First-principles data

With scalar-relativistic PBE0, we obtain for an isolated pair of neutral Zr and I atoms (lowest electronic state found, head-on collision, by centre-of-mass energy) (remark: not checked against measurements) a distance of closest approach r$_{0}$ at E = 1000 eV of 0.706 Å and a distance of closest approach r$_{0}$ at E = 3000 eV of 0.502 Å.
Calculations on Ti at a Σ = 13 (431)[-111] symmetric tilt GB in body-centred cubic Mo (one solute atom per 1.01 nm²) with PBEsol (remark: only its sign in r2SCAN was checked against measurements) yield a solute-induced change in the work of separation per solute atom in the Rice-Wang model, lowest-energy site on either fracture surface (negative = embrittling) of -0.12 eV.
Calculations on O atom transfer from adsorbed cyclo[C(CH$_{2}$CH$_{3}$)(O)CHCHCHCH] to the Ir(111) surface to leave adsorbed EtCp with harmonic transition-state theory on optB88-vdW//rev-vdW-DF2 (remark: the same calculation in rev-vdW-DF2 missed its lab check on barriers) yield a log10 of the rate constant of the forward reaction in s⁻¹ at 200 °C of 4.0, a log10 of the rate constant of the forward reaction in s⁻¹ at 300 °C of 5.6, a log10 of the rate constant of the forward reaction in s⁻¹ at 400 °C of 6.8 and a lg(k$_{rev}$/s⁻¹) at 300 °C, site-normalised, unit coverages of 1.6.
Calculations on the reaction HfCl4 → HfCl3* + Cl* (dissociative adsorption) on bare β-Ga2O3(010) (1.37 nm² cell) with r2SCAN+rVV10 yield a zero-point vibrational energy (ZPVE) correction to the barrier height, measured from the adsorbed state of -0.01 eV, a ZPE correction to the apparent activation barrier, measured from the separated reactants of 0.04 eV, a zero-point correction to E$_{ads}$ before reaction of 0.04 eV and a zero-point energy correction to the reaction energy from the separated reactants to the product of 0.04 eV.
With rev-vdW-DF2, we obtain for CF3 adsorbed on Cu(111) a net adsorbate charge (Bader partitioning of the electron density) of -0.47 e, a ΔΦ (after minus before adsorption) at one adsorbate per 0.9 nm² of 0.60 eV and a highest harmonic vibrational frequency of the adsorbate of 980 cm^-1.
With DD-PBE0 on HSE06 geometries, we obtain for a Cu-on-Hf substitution in monoclinic HfO$_{2}$ [P2$_{1}$/c] (charge +1, spin 1, about C1 symmetry, nucleus: O with 3 Hf at 2.07 to 2.17 Å and 1 O at 2.30 Å, 4.97 Å from the atom with the most spin) (remark: a lower, rearranged state exists; the ground state is unsure) a Fermi contact hyperfine coupling a$_{iso}$ of ¹⁷O of -21.2 MHz, an axial component of the ¹⁷O hyperfine tensor, (A∥ − A$_{iso}$)/2 of -19.8 MHz, a ¹⁷O quadrupole coupling constant of -3.23 MHz and a N↑ − N↓ in the atom's Voronoi cell of 0.235 electrons.
With r2SCAN, we obtain for molecular O$_{2}$ at an interstitial site in a-In-Zn-O (In:Zn atomic ratio 1:2) (at a site beside a void where it rests at charge 0 as a triplet O2 molecule, with O bonded to In at 2.62 Å, and O bonded to no metal) (remark: a learned potential made the glass; not checked against measurements, and a related check on crystals missed; one site in one model) an E$_{CBM}$ - E(2-/0) of 0.31 eV, an E$_{CBM}$ - E(-/0) of 0.46 eV and an E$_{CBM}$ - E(2-/-) of 0.16 eV.
With r2SCAN+rVV10, we obtain for Sc:Hf$_{0.5}$Zr$_{0.5}$O$_{2}$ in the antipolar Pbca phase, 6.25 cation% Sc, with compensating V_O on 1.56% of O sites (clamped to the polar phase's (111) plane at -1% biaxial strain, in its own lowest orientation, one quasi-random Hf15Zr15Sc2O63 cell) an average volume per cation of 32.98 Å3 and a mean of the two in-plane normal stresses (positive in tension) of -3.4 GPa.
With r2SCAN+rVV10, we obtain for the etch reaction InF3(s) + PMe3(g) → InF3(PMe3)(g) of solid InF$_{3}$ [R-3c] an overall reaction energy per removed atom of 1.92 eV.
With HSE06-D3//r2SCAN+rVV10, we obtain for HexSH adsorbed on hydroxylated α-Al2O3(0001), with 15.3 bridging OH per nm² (coverage 0.73 per nm², intact) (remark: not checked against measurements) an adsorption energy, defined as E(adsorbate/surface) − E(surface) − E(free adsorbate) of -0.91 eV.
With HSE06 on r2SCAN+rVV10 geometries, we obtain for ZnO in the flat-layer P6_3/mmc-type hexagonal structure (planarity imposed), 33.3% of cation sites occupied by Mg (clamped to the wurtzite phase's (0001) plane at +1% biaxial strain, one quasi-random Zn32Mg16O48 cell) (remark: this method missed its lab check) a calculated E$_{g}$ (counting any defect levels) of 3.74 eV.
With PBEsol, we obtain for Al$_{0.83}$Sc$_{0.17}$N in the flat-layer P6_3/mmc-type hexagonal structure (planarity imposed), 12.5% of cation sites occupied by Gd (stress-free, one quasi-random Al34Sc8Gd6N48 cell) (remark: not checked against measurements) a lattice parameter a of 3.461 Å and a c of 4.365 Å.